DFT results

DFT (PBEsol) predicts that CaPbS2 [R-3m] has an electron effective mass of 0.26 m_e.
r²SCAN+D3(BJ) predicts that cubic perovskite cesium lead trifluoride has an electron effective mass of 0.43 m_e.
DFT (PBEsol) gives orthorhombic SnInBr3 [Pnma] an electron effective mass of 0.32 m_e.
DFT-LDA gives rhombohedral Sc3GaO6 [R3] an electron effective mass of 1.69 m_e.
DFT (PBE) gives rhombohedral ordered Sc0.5In0.5N [R-3m] (-1.5% uniaxial strain along [0001]) an electron effective mass of 0.44 m_e.
DFT (PBE) predicts that orthorhombic ZrHfPbBaO6 [Pmmm] (remark: doubtful) has an electron effective mass of 0.66 m_e.
GFN1-xTB (tight binding) gives alpha-trisilicon tetranitride [P31c] (-2.4% uniaxial strain along [0001]) an electron effective mass of 0.82 m_e. Measurements on Si3N4 (amorphous) find an electron mass of 0.5 m_e (film, approximate value).
DFT (PBE) gives TlAlH4 [I4/mcm] (+4.5% biaxial strain in the (001) plane, other dimensions held) an electron effective mass of 0.31 m_e.
revPBE gives orthorhombic Zr2HfO6 [Immm] an electron effective mass of 0.82 m_e.
DFT (PBEsol) predicts that tetragonal ordered Hf0.75Ti0.25S2 [I-42m] (remark: doubtful) has an electron effective mass of 3.08 m_e.
rev-vdW-DF2 gives cubic TiZrBa2O6 [Fm-3m] (-1.5% uniaxial strain along [110], other dimensions held) an electron effective mass of 0.57 m_e.
DFT (r2SCAN) gives trigonal HgTe (mercuric telluride) [P3221] (-1% biaxial strain in the (0001) plane) (remark: doubtful) an electron effective mass of 0.44 m_e. Measurements on unstrained HgTe (phase not stated) find an electron mass of 0.03 m_e (weighted average over directions).
DFT (PBE) gives Al3V3N8 [R-3m] (remark: doubtful) an electron effective mass of 0.94 m_e.
PBE+D3(BJ) predicts that trigonal AlGa5As6 [P3m1] (-1.6% uniaxial strain along [1-100]) (remark: doubtful: the gap is so narrow that the bands may be inverted) has an electron effective mass of 0.02 m_e.
LAK predicts that tetragonal AgNaS [I4/mmm] has an electron effective mass of 0.46 m_e.
DFT (PBE) gives hexagonal NiCsI3 [P63/mmc] an electron effective mass of 1.70 m_e.
DFT (PBE) gives monoclinic BaTiF6 (barium fluorotitanate) [P2/m] (remark: doubtful) an electron effective mass of 1.52 m_e.
DFT (PBEsol) gives monoclinic Zn2Be2STe3 [Cm] an electron effective mass of 0.23 m_e.
DFT (r2SCAN) gives monoclinic SnMgGe2O7 [C2] an electron effective mass of 0.32 m_e.
DFT (PBEsol) gives hexagonal ScAuO2 [P63/mmc] (remark: doubtful) an electron effective mass of 0.62 m_e.
rSCAN gives rhombohedral ScAgF4 [R-3m] an electron effective mass of 0.64 m_e.
DFT-LDA predicts that orthorhombic ordered Ge0.5Si0.5O2 [Cmmm] (+1% biaxial strain in the (001) plane) has an electron effective mass of 0.39 m_e.
DFT-LDA gives a sheet of Sc2Se2Te (+3.6% biaxial strain in its plane) an electron effective mass of 0.99 m_e.
DFT (PBEsol) predicts that LaPb2TaO6 [C2/m] (+1.2% biaxial strain in the (001) plane) has an electron effective mass of 0.35 m_e.